Simulation summary

Task: estimate the PET-OMat-S (machine-learned potential) result for the ruthenium iridium silicide Ru2Ir3Si10 (space group I4/mmm, #139).
Answer: C44 35.41 GPa, Hill-averaged Poisson ratio 0.395, aggregate compressional wave velocity VP 5.564 km/s, isotropic aggregate VS 2.318 km/s and ΘD (elastic) 312.9 K

Task: estimate the GFN1-xTB (tight binding) result for the indium gallium phosphide In3Ga5P8 (space group P3m1, #156).
Answer: C44 26.94 GPa, Hill-averaged Poisson ratio 0.296, Vickers hardness (empirical model) 5.093 GPa, aggregate compressional wave velocity VP 5.303 km/s, isotropic aggregate VS 2.856 km/s and ΘD (elastic) 330.9 K

Q: What does PET-MAD-S 1.6 (machine-learned potential) give for Hf2Nb2C3N (space group R3m, #160)?
A: The C44 is 183.8 GPa.

Q: What does MACE-MPA-0 (machine-learned potential) give for In2AlSbAs2 (space group P3m1, #156)?
A: The C44 is 16.42 GPa.

Task: estimate the DFT-PBEsol result for rock salt ZrP.
Answer: C44 50.94 GPa, Hill-averaged Poisson ratio 0.259, aggregate compressional wave velocity VP 6.790 km/s, isotropic aggregate VS 3.875 km/s and ΘD (elastic) 489.9 K

Task: estimate the SevenNet-l3i5 (machine-learned potential) result for the lanthanum cobalt silicide LaCo3Si2 (space group P6/mmm, #191).
Answer: C44 69.33 GPa, Hill-averaged Poisson ratio 0.309, aggregate compressional wave velocity VP 5.821 km/s, isotropic aggregate VS 3.060 km/s and ΘD (elastic) 416.9 K

Task: estimate the DFT-PBEsol result for the tin carbide SnC (space group Fm-3m, #225).
Answer: C44 119.3 GPa

Task: estimate the PET-OMAD-S+D3(BJ) (machine-learned potential) result for SbBiSe2Te (space group R3m, #160).
Answer: C44 43.81 GPa and Hill-averaged Poisson ratio 0.267